First-principles data

Si(001)-2×1 with adsorbed H on all spectator sites, gain peak (mostly the symmetric N-H stretch of NH2 bonded to Ge) in the infrared difference spectrum (after less before, reacting groups only, field normal to the surface, 20 cm-1 line width) of the step NH3(g) → NH2* + H* (at the two atoms of one dimer (bare Ge and bare Ge)), 2.4 nm² per periodic cell / r2SCAN+rVV10 (remark: not checked against measurements; the product may have lower forms) / infrared intensity per cell of a single line as high as the gain peak 2.2 km/mol
hydroxylated (101) face of α-cristobalite SiO2 with 4.9 OH nm⁻² present as single silanols, gain peak (mostly the rock of CH3 bonded to N) in the infrared difference spectrum (after less before, reacting groups only, field normal to the surface, 20 cm-1 line width) of the step O-SiMe3* + ZrCp(NMe2)3 → O-Zr(C5H5)(NMe2)2* + SiMe3(NMe2) (earlier: SiMe3(NMe2) binds at O-H and loses NMe2 as HNMe2), 1.6 nm² per periodic cell / r2SCAN+rVV10 (remark: not checked against measurements; the product may have lower forms) / infrared intensity per cell of a single line as high as the gain peak 15 km/mol